Computed values

non-crystalline SiO₂ with 4.1 surface OH per nm², reaction O-H* + SiMe3(OEt) → O-SiMe3* + EtOH (first ligand exchange), surface cell area 1.45 nm² by RPBE//r2SCAN+rVV10 (remark: not checked against measurements; one patch of a glass that a learned potential made) → E_ads before reaction (negative = bound) -0.14 eV, ΔE_rxn from the separated reactants to the separated products -0.06 eV, reaction energy excluding product desorption (separated reactants to adsorbed products) -0.14 eV, desorption energy of the gas-phase product 0.08 eV
otherwise H-terminated Si(001)-(2×1), reaction PH3(g) → PH2* + H* (dissociative adsorption) at the two atoms of one dimer (bare Si and bare Si), surface cell area 2.36 nm² by HSE06-D3(BJ)//r2SCAN+rVV10 with a ωB97M-V cluster correction (remark: not checked against measurements) → E_ads before reaction (negative = bound) -1.10 eV, E(product) − E(separated reactants) -2.54 eV